Simulation summary

| Crystal | Space group | Method | Remark | Result |
|---|---|---|---|---|
| WMn₂In | No. 123 | rSCAN | - | net magnetic moment μ 1.40 μ_B/atom |
| NaBrF | No. 139 | r2SCAN-L | - | me* 0.85 m₀ |
| ordered MoSe₀.₂₅Te₁.₇₅ | No. 156 | rev-vdW-DF2 | - | ΔEf -0.30 eV atom⁻¹ |
| C₂N₂O | No. 64 | mTASK | doubtful | hole effective mass (harmonic mean over directions) 2.450 m₀ |